Formula; Space group; Case; experiment; Theory; Result
tetragonal Ga3NbNi12(112) surface; #123; -; -; r2SCAN meta-GGA; work function 4.59 eV
tetragonal BiNi2Sc4Zr; #140; -; -; r2SCAN meta-GGA; cell volume per atom 20.5 Å^3/atom
tetragonal Ge3Ta5(211) surface; #140; -; -; r2SCAN meta-GGA; work function 4.33 eV
monoclinic C2FLa2; #15; -; -; r2SCAN meta-GGA; K0 59 GPa
rhombohedral SSb2Se2; #166; -; -; r²SCAN+rVV10; K0 36 GPa
orthorhombic Ca7N6Sn; #72; -; -; r2SCAN meta-GGA; calculated band gap Eg 1.57 eV
PbNiO3; R3c; -; -; r²SCAN+U; magnetic moment 0.00 μ_B/atom
KAgMg2F6; P4/mmm; -; -; HSE06 hybrid DFT; calculated band gap Eg 5.30 eV
α-N4Si3; -; -; "Young's modulus = 310 GPa (α, ceramic); N4Si3 (phase not stated): shear modulus = 123 GPa"; r²SCAN+rVV10; "modulus of elasticity in shear 144 GPa; elastic modulus (E) 360 GPa"
monoclinic CuNi2O4; #12; -; -; r2SCAN meta-GGA; ΔHf -0.93 eV/atom
rock-salt AsIn(100) surface; -; -; AsIn (F-43m): surface energy = 0.43 J/m² (single crystal, (110) face, indentation); r2SCAN meta-GGA; surface energy γ 0.42 J/m²
trigonal Al3O2Sc9(10-11) surface; #164; -; -; r²SCAN+rVV10; surface energy γ 1.48 J/m²
orthorhombic O3SiZn pyroxene(001) surface; -; -; -; the study of adsorption in HSE06 (starting from r²SCAN's structures); energy of adsorption of OH from the Heyd–Scuseria–Ernzerhof (HSE06) functional 2.38 eV
FeIr5; Cmmm; (151) surface; -; r2SCAN meta-GGA; surface energy γ 2.74 J/m²
tetragonal SbTe2Y3; #139; -; -; r²SCAN+rVV10; cell volume per atom 29.2 Å^3/atom
orthorhombic Hf4MgO32Sr23; #65; -; -; r2SCAN meta-GGA; calculated band gap Eg 4.13 eV